First-principles data

reaction Si(CH3)(OC(CH3)(CHC(CH3)(O)))* → acac* + SiCH3* on Ru(0001), acac: acetylacetonate | harmonic transition-state theory on r²SCAN+rVV10//rev-vdW-DF2 (remark: the same calculation in rev-vdW-DF2 missed its lab check on barriers) | log10 of the forward rate constant in s⁻¹ (200 °C): 8.8 | log10 of the forward rate constant in s⁻¹ (300 °C): 9.7 | log10 of the forward rate constant in s⁻¹ (400 °C): 10.3 | log10 of the backward rate constant in s⁻¹ (300 °C, per site at unit coverages): 8.5
SiH2OH(a) → SiH2(a) + OH(a) on the molybdenum (110) surface | harmonic transition-state theory on rev-vdW-DF2 (remark: this method missed its lab check on barriers) | log10 of the forward rate constant in s⁻¹ (200 °C): 7.3 | log10 of the forward rate constant in s⁻¹ (300 °C): 8.2 | log10 of the forward rate constant in s⁻¹ (400 °C): 8.8 | log10 of the backward rate constant in s⁻¹ (300 °C, per site at unit coverages): 5.1